At the r2SCAN level, an O atom (bonded to 1 In, 1 Ga and 1 Zn at 1.81 to 2.12 Å) in amorphous mixed oxide of indium, gallium and zinc in the atomic proportions 2:1:3 (defect-free, quenched sample 4) (remark: such values missed their lab check; a learned potential made the glass) shows an oxygen-17 quadrupolar coupling C_Q of 4.46 MHz and an electric field gradient asymmetry parameter of 0.15.
At the ωB97M-V with measured sublimation enthalpies level, the reaction Ru(dmbd)(CO)3(g) + 5 O3(g) → Ru(s) + 9 CO2(g) + 5 H2(g) (dmbd: 2,3-dimethylbutadiene) (remark: this method missed its lab check) shows a ΔH_rxn(298 K) of -40.99 eV.
At the r²SCAN-D4/SMD//B3LYP-D4 level, the aqueous cleavage of the Si-O bond of SiF3-OSiH3 (a cluster model of SiO2) by H3PO4 (3 further explicit waters, etchant at 1 mol/L, associative path) (remark: this method missed its lab check) shows a relative free energy ΔG of the adduct IM1 at 25 °C (separated reactants taken as zero) of 4.2 kJ/mol.
At the transition-state theory on r²SCAN+rVV10 level, the reaction Si-C + H2S → Si-SH + H-C of one molecule with one Si-C bond in amorphous silicon oxycarbide with 9% C and no H (modelled as Si42C10O64) (at one 1.94 Å bond picked for a low transition state, with the attacked Si bonded to 3 O and 1 C, and the leaving C to 4 Si at angles of 106°, 110° and 114° to the bond) (remark: not checked against measurements; the glass is a bond-switching model; may be several orders of magnitude too high; no tunnelling or back reaction) shows a log10 of the reaction rate constant k in s⁻¹ at 25 °C, starting from the molecular precursor state beside the bond of -26.7 and a reaction rate per bond at 25 °C in equilibrium with a gas reservoir at 1 bar (log10 of the value in s⁻¹) of -26.8.
At the HSE06 level, strontium replacing hafnium neighboring yttrium replacing hafnium in HfO2 (hafnium oxide) (space group #29) (charge 0, spin 1/2, about C1 symmetry, nucleus: O with 3 Hf at 2.06 to 2.22 Å and 1 O at 2.33 Å, 2.33 Å from the atom with the most spin) (remark: a lower, rearranged state exists; the electron may be partly the host's own) shows a smallest-magnitude principal value of the ¹⁷O hyperfine tensor of -3.82 MHz, an intermediate-magnitude principal value of the ¹⁷O hyperfine tensor of -4.51 MHz, a principal component of A(¹⁷O) with the largest absolute value of -118 MHz and a core spin-polarisation contribution to A_iso(¹⁷O) of 32.3 MHz.
According to PBEsol on r²SCAN geometries, an Co atom dissolved interstitially in amorphous Nb2O5 (charge +3, Fermi level at mid-gap, mean over cells' lowest sites) (remark: not checked against measurements; a learned potential made the glass; the glass settled further in some cells; this method may prefer other sites) has a heat of solution relative to bulk Co of -0.64 eV and a solution energy relative to a free Co atom of -6.46 eV.
At the HSE06 on r²SCAN geometries level, an O atom (bonded to 3 In and 1 Zn; 3.71 Å from the defect) at an O vacancy holding one H (charge +1; as H on metal; the missing O was bonded to 3 In and 1 Zn; nearest metals In at 2.0 Å, Zn at 2.2 Å, In at 2.2 Å, In at 2.7 Å and Zn at 3.3 Å) in amorphous In-Zn mixed oxide with a molar In-to-Zn ratio of 2:1 (remark: such values missed their lab check; a learned potential made the glass) shows an oxygen-17 quadrupolar coupling C_Q of 3.37 MHz.
At the DD-PBE0 on HSE06 geometries level, Rh on Si's site in 4H-SiC (space group P63mc) (4H polytype, charge 0, spin 1/2, on the hexagonal site of Si, about Cs symmetry, nucleus: C with 4 Si at 1.88 to 1.89 Å, 4.76 Å from the atom with the most spin) shows an isotropic HFCC for ¹³C of 15.3 MHz, a dipolar part of the ¹³C hyperfine interaction, (A∥ − A_iso)/2 of 1.94 MHz and a local spin population from Voronoi analysis of 0.019 electrons.